First-principles data

VRuCoSi3 in R3m by WC → density of states within about 0.2 eV of the Fermi energy 0.672 states/eV per atom
Ti3ZnAl3Si2 in No. 189, keeping the Sc3ZnAl3Si2 lattice by HSE06 → density of states within about 0.2 eV of the Fermi energy 0.444 states/eV per atom, spin polarisation in the vicinity of the Fermi level 29.92 %, largest local magnetic moment (spin contribution) 0.884 Bohr magnetons
BaSi2 in No. 191 by r²SCAN → density of states within about 0.2 eV of the Fermi energy 0.583 states/eV per atom, ⟨vF⟩ 5.864 10⁵ m/s
Ti2Cr in No. 63, uniaxial strain ∥ [010]: +1.2% by MN15-L → density of states within about 0.2 eV of the Fermi energy 1.319 states/eV per atom
PdCu4Bi in No. 216 by PBEsol → density of states within about 0.2 eV of the Fermi energy 0.401 states/eV per atom, arithmetic mean of the Voigt and Reuss shear moduli 30.03 GPa, Hill-averaged Young's modulus 83.94 GPa, elastic stiffness coefficient c11 170.7 GPa, elastic stiffness coefficient c12 119.1 GPa, elastic stiffness coefficient c44 33.22 GPa
HfW2N2 in No. 71 by r²SCAN → density of states within about 0.2 eV of the Fermi energy 0.342 states/eV per atom, intraband plasma frequency ωp (isotropic average) 4.392 eV, orientation-averaged ρλ product 13.66 10⁻¹⁶ Ω m²
ZrIrCoAl in No. 216 by vdW-DF2 → density of states within about 0.2 eV of the Fermi energy 0.337 states/eV per atom, ⟨vF⟩ 4.009 10⁵ m/s, spin polarisation in the vicinity of the Fermi level 93.33 %, largest local magnetic moment (spin contribution) 1.020 Bohr magnetons
PdAuZn in No. 8, -1.5% biaxial strain parallel to (001) by HSE06 → density of states within about 0.2 eV of the Fermi energy 0.195 states/eV per atom, strain energy per atom 5.080 meV atom⁻¹, direction-averaged in-plane stress σip (positive for tension) -3.351 GPa